Calculated properties

compound & space group & system & theory & remark & result \\
\hline
SnGe4Se5 & C2/m & -0.5% [100] uniaxial strain & r²SCAN & - & longest distance from Se to its first shell of neighbours 2.940 Å; mean transverse strain 0.119 % \\
InGa6As3Sb4 & R3m & -1% (0001) biaxial strain & GGA-PBEsol & - & volume 26.5 Å³ per atom \\
Co2Te & Cmcm & - & r2SCAN+rVV10 & - & density of states within about 0.2 eV of the Fermi level 0.641 states/eV per atom; spin polarisation near the Fermi level -26.32 %; largest spin moment on one atom 1.869 μB \\
Mo7Ni3 & C2/m & at the lattice parameters of Fe7Ni3 & GGA-PBEsol & - & mean distance to the nearest neighbour 2.426 Å; mean distance from the Mo site to its 12 nearest neighbours 2.487 Å \\
Pb2CdBr6 & P-31m & - & rev-vdW-DF2 & - & energy of formation -1.11 eV per atom \\
WRu2Zn & P4/mmm & - & r²SCAN & - & lowest optical phonon at the zone centre (negative if imaginary) 111.5 cm⁻¹ \\
C8H6Se2 & P21/c & at 3 GPa & HSE06+D3 & - & longest distance from Se to its first shell of neighbours 1.865 Å; change in volume -16.90 % \\
HfTaV2O6 & R3 & at 10 GPa & HSE & - & largest spin moment on one atom 2.450 μB \\
Ca3Re2O7 & I4/mmm & - & r2SCAN+rVV10 & doubtful: it includes the strain energy of another functional's geometry & energy of formation -2.35 eV per atom \\
PbZrO3 & P2_1/m & - & HSE & - & shortest distance from Pb to its first shell of neighbours 2.231 Å; longest distance from Pb to its first shell of neighbours 2.328 Å \\
Mg2Hf2SnO8 & C2/m & - & SevenNet-0 (machine-learned potential) & - & lowest optical phonon at the zone centre (negative if imaginary) 77.37 cm⁻¹ \\
MgNi5Al2 & I4/mmm & - & r²SCAN & - & volume 11.7 Å³ per atom \\